Calculated properties

| Crystal | Case | Functional | Remark | E_seg^FS (substitutional site in bulk Mo → most stable site on either fracture surface, negative = bound) [eV] |
|---|---|---|---|---|
| gallium at the Σ5 (001) twist grain boundary in body-centered cubic molybdenum | 0.99 nm² per solute atom | DFT-r2SCAN | not checked against measurements | -1.65 |